Calculated properties

LaPd2Rh2Hg (Imm2) by LDA (VWN) (remark: doubtful: it includes the strain energy of another functional's geometry) => E_mix (ref. LaPd4Hg and LaRh4Hg, both F-43m) 34.96 meV per atom